Computed values

With GGA-PBEsol, we obtain for BaSnPbTe3 (#12) an atomic volume of 35.4 Å^3/atom.
With LDA, we obtain for the (100) surface of MgCdZn3Te5 (Imm2) (8.8 Å film) a conduction band minimum below the vacuum level of 3.61 eV.
Calculations on FeNi5Pt8In2 (#69) with GGA-PBEsol yield a DOS within ~0.4 eV of EF of 0.981 states/eV per atom, a spin polarisation in the vicinity of the Fermi level of -35.76 %, a maximum atom-resolved spin moment of 3.127 μ_B and a Fe3Pt4In–Ni3Pt4In mixing energy (Pmmm endmembers as reference) of -26.16 meV/atom.
With GGA-PBEsol, we obtain for a v_Ni^{×} center (next to 4 Fe, 4 Ni and 4 Pt) in Fe2Pt2PdNi3 (#99) (32-atom supercell, elemental reference states) an energy of formation of 1.78 eV.
Calculations on the (110) face of Co2PtCu2 (#71) (d_slab = 4.2 Å) with optPBE-vdW yield a magnetic moment of 0.74 μB per atom.
With HSE, we obtain for the (110) surface of CuAl5 (Pmmm) (9.0 Å film) a work function Φ of 3.85 eV.
With HSE, we obtain for a (001) film of PdAu2Cu2Zn2 (about 12 Å thick (on the ordered crystal's own axes), with Ag for the outermost Au) a theoretical energy band gap of 0.00 eV.
With GGA-PBEsol, we obtain for Ta5W2 (#166) (remark: without LO-TO splitting) a maximum zone-center phonon frequency (no LO-TO splitting) of 186 cm-1.